Computed values

S-doped Cu Σ11(113) grain boundary with one loose-site substitution per 4-fold cell by DFT (r2SCAN) => segregation energy per defect -0.237 eV, excess volume 0.514 Å, specific resistance 0.4075 fΩ m²
(10-11) grain boundary in Ru with O in hole 1 and O in hole 2 and O in hole 3 and O for its tight atom, in a 4-fold cell by PET-MAD (a learned potential) => segregation energy per defect -0.694 eV, boundary energy -0.444 J/m², excess volume 0.667 Å
Σ27(115) grain boundary in Cu, second form, with its tight atom taken out by PET-MAD (a learned potential) => segregation energy per defect -1.22 eV, boundary energy 0.772 J/m², excess volume 0.182 Å
a Σ7 twist (0001) grain boundary in Ru with O in hole 1 and S for its tight atom by PET-MAD (a learned potential) => segregation energy per defect -0.925 eV, boundary energy 0.424 J/m², excess volume 0.516 Å
Σ7(123) tungsten grain boundary with oxygen in interstice 1 and silicon replacing the host atom at the spacious site by DFT (r2SCAN) => segregation energy per defect -1.73 eV, excess volume 1.33 Å, specific resistance 1.711 fΩ m²
Σ27(115) iridium grain boundary with silicon occupying interstice 1 by r2SCAN (VASP, on a learned potential's structure, coarse mesh) => segregation energy per defect -1.23 eV
Σ9(114) grain boundary in Cu with C in hole 1 and S for its roomy atom and its tight atom taken out by PET-MAD (a learned potential) => segregation energy per defect -0.298 eV, boundary energy 0.858 J/m², excess volume 1.07 Å
a (10-11) grain boundary in Ru with S in hole 2 and S for its roomy atom, in a 2-fold cell by PET-MAD (a learned potential) => segregation energy per defect -0.342 eV, boundary energy -0.0170 J/m², excess volume 1.18 Å
W Σ5(310) GB with interstitial Si (site 2) and interstitial C (site 3) in a 3× supercell by PET-MAD (a learned potential) => segregation energy per defect -1.22 eV, excess volume 0.589 Å
Σ5(100) twist GB of Mo with its roomy lattice site vacant by PET-MAD (a learned potential) => segregation energy per defect -0.407 eV, boundary energy 2.82 J/m², excess volume 0.306 Å
(20-21) grain boundary in Ru with a vacancy at the expanded site by PET-MAD (a learned potential) => segregation energy per defect -0.206 eV, excess volume 0.643 Å
Σ19(331) grain boundary in Ir with substitutional S at the tight site by PET-MAD (a learned potential) => segregation energy per defect -2.65 eV, excess volume 0.981 Å
O-doped Mo Σ3(111) grain boundary (interstitial sites 1 and 3 both occupied) by PET-MAD (a learned potential) => segregation energy per defect -2.34 eV, boundary energy -2.56 J/m², excess volume 0.934 Å
C-doped Σ3(112) Mo grain boundary (dopant at interstitial site 2, small-volume Mo site vacant, 3-fold supercell) by PET-MAD (a learned potential) => segregation energy per defect -0.92 eV, excess volume 0.419 Å
W Σ3(111) with C_i at GB site 1 by DFT (r2SCAN) => segregation energy per defect -2.68 eV, boundary energy 0.15 J/m², excess volume 0.428 Å, specific resistance 1.865 fΩ m²
Σ3 (112) twin boundary in tungsten with fluorine replacing the host atom at the spacious site by PET-MAD (a learned potential) => segregation energy per defect -2.57 eV, excess volume 1.11 Å
Σ5(210) grain boundary in Ir with substitutional Cl at the loose site by DFT (r2SCAN) => segregation energy per defect -2.27 eV, boundary energy -0.573 J/m², excess volume 1.73 Å, specific resistance 0.8016 fΩ m²
Σ11(113) copper grain boundary with oxygen occupying interstice 1 and carbon replacing the host atom at the spacious site by r2SCAN (VASP, on a learned potential's structure, coarse mesh) => segregation energy per defect -0.944 eV, boundary energy -2.50 J/m²
Σ3 (112) twin boundary in molybdenum with sulfur replacing the host atom at the spacious site by PET-MAD (a learned potential, grain ang: 16, relaxed ang: 11) => segregation energy per defect -1.03 eV, boundary energy -0.754 J/m², excess volume 0.907 Å
Ru (11-24) grain boundary with C at interstitial site 2 by PET-MAD (a learned potential) => segregation energy per defect -0.928 eV, excess volume 0.500 Å
Ir Σ5(210) GB with interstitial P (site 1) and interstitial B (site 2) in a 4× supercell by PET-MAD (a learned potential) => segregation energy per defect -1.22 eV, excess volume 0.570 Å
Σ3(112) grain boundary in Cu with O in hole 1 and O in hole 2 and O for its tight atom by DFT (r2SCAN) => segregation energy per defect -1.11 eV, excess volume 1.81 Å
Σ5(210) Co grain boundary with H at interstitial sites 2 and 3 and P at the tight substitutional site by PET-OMATPES (a learned potential) => segregation energy per defect -0.732 eV, boundary energy -1.05 J/m², excess volume 0.885 Å
Mo Σ5(310) GB with interstitial O (site 1), interstitial C (site 2) and substitutional S (compressed site) by r2SCAN (VASP, on a learned potential's structure, coarse mesh) => segregation energy per defect -1.39 eV